rhombohedral Ag3SSe3Ta (R3m, No. 160) by PBEsol => frequency of the lowest Γ-point optical mode (negative values denote imaginary frequencies) 42.29 cm^-1, direction-averaged optical dielectric constant 5.612, κl,avg (300 K) 2.995 W/(m K), lattice thermal conductivity perpendicular to the c axis at room temperature 2.761 W/(m K), κL along the c axis at room temperature 3.462 W/(m K), direction-averaged lattice contribution to the thermal conductivity at room temperature with every element isotopically pure 3.015 W/(m K)
tetragonal Ga2GeTe (I-42d, No. 122) by r2SCAN => frequency of the lowest Γ-point optical mode (negative values denote imaginary frequencies) 61.29 cm^-1